First-principles data

Within r2SCAN meta-GGA, the (101) surface of BaLaCuTe3 (Pnma) is found to have an ionisation energy of 4.85 eV.

Within r²SCAN+rVV10, the (11-20) surface of Sr3(BO3)P (P63/mmc) is found to have an ionisation energy of 3.36 eV.

Within r2SCAN meta-GGA, the (111) surface of cubic zinc rhodate (Fd3̄m) is found to have an ionisation energy of 4.19 eV.

Within r2SCAN meta-GGA, the (001) surface of monoclinic Tm₂Te₄O₁₁ (C2/c) (remark: 4f levels left out) is found to have an ionisation energy of 5.66 eV.

Within r2SCAN meta-GGA, the (010) surface of monoclinic Li₂ZnSnS₄ (Pc) is found to have an ionisation energy of 6.50 eV.

The (0001) surface of Ca3SnSe4 (R-3m) was studied in r²SCAN+rVV10, where its ionisation energy equals 5.20 eV.

The (11-1) surface of Ca2ZrO4 (C2/m) was studied in r2SCAN meta-GGA, where its ionisation energy equals 4.92 eV.

Within DFT-LDA, the (001) surface of InAsS (Pnma) is found to have an ionisation energy of 5.44 eV.

The (021) surface of monoclinic FeZrSbO₆ (P2₁/c) was studied in r2SCAN meta-GGA, where its ionisation energy equals 6.56 eV.

The (110) surface of tetragonal CuBS₂ (I4̄2d) was studied in r²SCAN+rVV10, where its ionisation energy equals 5.57 eV.

Within r2SCAN meta-GGA, the (010) surface of orthorhombic KCuZrSe₃ (Cmcm) is found to have an ionisation energy of 2.06 eV.

Within r²SCAN+rVV10, the (112̄0) surface of rhombohedral Zn₃BeS₄ (R3m) is found to have an ionisation energy of 6.39 eV.

Within r2SCAN meta-GGA, the (112̄3) surface of rhombohedral Sr₂Hf₇O₁₆ (R3̄) is found to have an ionisation energy of 6.57 eV.

The (010) surface of orthorhombic barium titanium oxide (Amm2) was studied in r2SCAN meta-GGA, where its ionisation energy equals 6.09 eV.

The (111̄) surface of monoclinic nickel(II) metavanadate (P2₁/c) was studied in r²SCAN+U, where its ionisation energy equals 7.70 eV.

The (102) surface of Zn4Se3S (I-42m) was studied in r²SCAN+rVV10, where its ionisation energy equals 6.04 eV.